DFT results

α-quartz SiO2 (P3221), C on Si's site next to interstitial H, charge +1, atom: O with 1 C at 1.29 Å and 1 Si at 1.70 Å, 1.3 Å from the defect / r2SCAN / ground-state Bader charge of O: -1.37 e / Δq$_{Bader}$(O) relative to the pristine bulk: 0.25 e